First-principles data

r²SCAN on r²SCAN+rVV10 geometries predicts that a Hf atom (bonded to 4 O, and to N of the surface) of intact adsorbed Hf(OiPr)4 on NH2/NH-terminated β-Si3N4(0001) with 6.0 NH2 nm⁻² and 6.0 NH nm⁻² (adsorbate coverage of 0.67 per nm²) has a Bader charge on Hf in the ground state of 2.58 e, a net Bader charge of the core-ionized hafnium atom, core-hole charge included of 2.71 e and a screening electrons gained by the adsorbate with the core hole (Bader count, which overstates charge transfer) of 0.14.
rev-vdW-DF2 gives O on S's site beside O on S's site in the same plane in free-standing monolayer 2H-MoS2 (remark: not checked against measurements) a binding energy (neutral pair from neutral constituents, > 0 is attractive) of -0.02 eV.
DFT-HSE06 predicts that Sb(Si) in sinoite (Si2N2O) (charge 0, spin 1/2, about C1 symmetry, nucleus: Si with 1 O at 1.63 Å and 3 N at 1.69 to 1.72 Å, 3.07 Å from the atom with the most spin) (remark: the isotropic part lacks core polarization) has a smallest-magnitude principal value of the ²⁹Si hyperfine tensor of 6.68 MHz, a median-magnitude eigenvalue of A(²⁹Si) of 8.76 MHz and a ²⁹Si principal hyperfine coupling constant of largest magnitude of 9.48 MHz.
DFT-HSE06 predicts that a regular Si-Si bond with added S near the interface of nitrided SiO2 on Si(001) (1.2 Å into the Si from interface 1) (remark: one site in one model) has a M_tot (spin) for charge state 0 of 0.00 Bohr magnetons, a distance from the S atom to its nearest bonded neighbor, Si, in the 0 charge state of 2.12 Å and an IAO charge on the sulfur atom (q = 0) of -0.40 e.
r²SCAN+rVV10 gives Ag single atom on suspended monolayer h-BN containing a four-atom vacancy cluster (B + 3 nearest neighbours) (in the ground-state configuration) a distance from the sheet's mid-plane of 0.01 Å, a Bader charge of Ag of 0.08 e, a Hirshfeld spin population of Ag, N↑ − N↓ of 0.14 Bohr magnetons, a total magnetic moment of 1 Bohr magnetons and a shortest Ag-B distance of 2.21 Å.
DFT-r2SCAN gives an O atom (bonded to 1 Ga and 3 Zn; 3.45 Å from the defect) at interstitial H (charge -1; as a hydroxyl; nearest metals Zn at 2.5 Å, Zn at 2.7 Å, Zn at 2.8 Å, Ga at 2.9 Å and Ga at 3.0 Å) in amorphous Ga-Zn-O with Ga:Zn = 1:2 (remark: not checked against measurements; a learned potential made the glass; it may ionize in a larger cell; metals trap two of the electrons, and in HSE06 such forms are almost never as stable as charge +1; without the cell's charged background, about 0.2 eV higher per unit of positive charge; with the core hole its sign may differ) an O 1s binding energy shift in the initial-state approximation, relative to the O mean in the pristine film of -0.48 eV and an O 1s binding energy shift without final-state effects, relative to the same atom in the absence of the defect of -0.48 eV.
r²SCAN+rVV10 predicts that Bi adatom on free-standing graphene with a divacancy having 4 edge C atoms substituted by N (at the saddle point for penetration through the sheet) has a distance from the sheet's mid-plane of 0.00 Å, a Bader charge of Bi of 1.30 e, a Hirshfeld spin population of Bi, N↑ − N↓ of 0.72 Bohr magnetons, a total magnetic moment of 1 Bohr magnetons, a shortest Bi-N distance of 2.21 Å and an E_def(sheet) of 2.62 eV.
RPBE on r²SCAN geometries predicts that V_Ru at the I_2 basal-plane stacking fault on (0001) in Ru (space group P63/mmc, No. 194) (remark: not checked against measurements; the reference site may not be converged) has a segregation energy at the site closest to the fault plane (negative = bound) of -0.224 eV.